Computed values

CdCu₂SiS₂Te₂ (Fmm2) by LDA -> computed bandgap energy 0.16 eV